Simulation summary

r²SCAN predicts that RhSr [#63] has a colour CIELAB (L*) of 74, a colour CIELAB (a*) of 1, a colour CIELAB (b*) of -1 and a colour CIELAB (C*) of 2.
r²SCAN gives Zn₂MgLaSi₂ [#164] a colour CIELAB (L*) of 77, a colour CIELAB (a*) of 4, a colour CIELAB (b*) of -2 and a colour CIELAB (C*) of 5.
r²SCAN+rVV10 predicts that MgAg₂Rb₃Br₉ [#164] has a colour CIELAB (L*) of 29, a colour CIELAB (a*) of 14, a colour CIELAB (b*) of 21 and a colour CIELAB (C*) of 25.
r²SCAN predicts that ZnZrSc [#63] has a colour CIELAB (L*) of 80, a colour CIELAB (a*) of 1, a colour CIELAB (b*) of 4 and a colour CIELAB (C*) of 4.
r²SCAN+rVV10 predicts that Sc3ZrSb4 [Cmmm] has a colour CIELAB (L*) of 72, a colour CIELAB (a*) of 0.00, a colour CIELAB (b*) of 1 and a colour CIELAB (C*) of 1.
r²SCAN gives MgGa2 [Cmmm] a colour CIELAB (L*) of 95, a colour CIELAB (a*) of -1, a colour CIELAB (b*) of 1 and a colour CIELAB (C*) of 1.
r²SCAN predicts that In₂Pd₇Ca₃ [#166] has a colour CIELAB (L*) of 81, a colour CIELAB (a*) of -1, a colour CIELAB (b*) of 4 and a colour CIELAB (C*) of 4.
r²SCAN predicts that In₇Rh₄La₃ [#12] has a colour CIELAB (L*) of 80, a colour CIELAB (a*) of 0.00, a colour CIELAB (b*) of 6 and a colour CIELAB (C*) of 6.
r²SCAN gives In₄PdZr₅ [#123] a colour CIELAB (L*) of 74, a colour CIELAB (a*) of 0.00, a colour CIELAB (b*) of 3 and a colour CIELAB (C*) of 3.
r²SCAN predicts that In₃Au₂Ca [#26] has a colour CIELAB (L*) of 87, a colour CIELAB (a*) of 1, a colour CIELAB (b*) of 2 and a colour CIELAB (C*) of 2.
r²SCAN predicts that GdRu2 [P63/mmc] has a colour CIELAB (L*) of 83, a colour CIELAB (a*) of -1, a colour CIELAB (b*) of 3 and a colour CIELAB (C*) of 3.
r²SCAN predicts that NiSr₃C₄ [#12] has a colour CIELAB (L*) of 58, a colour CIELAB (a*) of 5, a colour CIELAB (b*) of -5 and a colour CIELAB (C*) of 7.
r²SCAN gives Pd₇MnSb₂ [#139] a colour CIELAB (L*) of 81, a colour CIELAB (a*) of 0.00, a colour CIELAB (b*) of 3 and a colour CIELAB (C*) of 3.
r²SCAN gives TaAuS₂ [#187] a colour CIELAB (L*) of 72, a colour CIELAB (a*) of -7, a colour CIELAB (b*) of 16 and a colour CIELAB (C*) of 18.
r²SCAN predicts that Ti₇ZrN₈ [#225] has a colour CIELAB (L*) of 88, a colour CIELAB (a*) of -5, a colour CIELAB (b*) of 53 and a colour CIELAB (C*) of 53.
r²SCAN gives Zn₄Pd₅Sr₂ [#69] a colour CIELAB (L*) of 80, a colour CIELAB (a*) of -2, a colour CIELAB (b*) of 5 and a colour CIELAB (C*) of 5.
r²SCAN gives Al₂Pd₄YLa [#187] a colour CIELAB (L*) of 71, a colour CIELAB (a*) of 18, a colour CIELAB (b*) of 6 and a colour CIELAB (C*) of 19.
r²SCAN gives Au₂PdMn [#123] a colour CIELAB (L*) of 81, a colour CIELAB (a*) of 4, a colour CIELAB (b*) of 0.00 and a colour CIELAB (C*) of 4.
r²SCAN+rVV10 gives BiBaSb [#11] a colour CIELAB (L*) of 75, a colour CIELAB (a*) of -2, a colour CIELAB (b*) of 1 and a colour CIELAB (C*) of 2.
r²SCAN predicts that LiScMgPt [F-43m] has a colour CIELAB (L*) of 77, a colour CIELAB (a*) of -10, a colour CIELAB (b*) of 8 and a colour CIELAB (C*) of 13.
r²SCAN predicts that AcNiZn [P-6m2] has a colour CIELAB (L*) of 84, a colour CIELAB (a*) of 3, a colour CIELAB (b*) of -3 and a colour CIELAB (C*) of 4.
r²SCAN+rVV10 gives Sr₃P [#166] a colour CIELAB (L*) of 59, a colour CIELAB (a*) of -5, a colour CIELAB (b*) of 13 and a colour CIELAB (C*) of 14.
r²SCAN gives CaMgGa [Pnma] a colour CIELAB (L*) of 83, a colour CIELAB (a*) of 2, a colour CIELAB (b*) of 4 and a colour CIELAB (C*) of 5.
r²SCAN+rVV10 gives AuGeTe [#14] a colour CIELAB (L*) of 77, a colour CIELAB (a*) of 0.00, a colour CIELAB (b*) of -1 and a colour CIELAB (C*) of 1.